First-principles data

According to RPBE, As substitution for Si at the (011) TB of C54 TiSi₂ (one solute atom per 1.13 nm², with a the shortest axis and c the longest) (remark: not checked against measurements) has a segregation energy from a substitutional site in bulk TiSi2 (negative if bound) (most stable site) of -0.02 eV.